Computed values

According to TASK, the C-for-Si substitution in the near-interface region of SiO2 on polar-oriented 4H-SiC (0.8 Å into the 4H-SiC from interface 1, the Si face, (0001), of 4H-SiC against SiO2, at a site bonded to 3 C + 1 O) (remark: one site in one model; a metastable level in HSE06; not converged with the cell's size; the same calculation in HSE06 missed its lab check) has an Et − Ev (-1/-2), 4H-SiC of 2.70 eV.